First-principles data

Within PBE, HfGeSi2N4O2 (P1) is found to have a volume of 14.3 Å³/atom.